[mBEEF] Cs6RbKAu4P4 [Cm, #8] (remark: doubtful: it includes the strain energy of another functional's geometry): energy of formation = -0.55 eV/atom